{"compound": "CaPt4Tl", "space_group": "F-43m", "method": "r2SCAN meta-GGA", "450 nm reflectance [%]": 59, "550 nm reflectance [%]": 59, "633 nm reflectance [%]": 58, "650 nm reflectance [%]": 57}
{"compound": "C2H6Br2SSe", "space_group": "P21/c", "method": "r2SCAN+rVV10", "number of electrons in occupied 2p states per C atom": 3.3, "number of electrons in occupied 1s states per H atom": 0.6, "H 1s-band center vs. VBM (occupied states) [eV]": -5.54, "number of electrons in occupied 4p states per Se atom": 3.8, "number of electrons in occupied 3p states per S atom": 3.7, "number of electrons in occupied 4p states per Br atom": 5.4}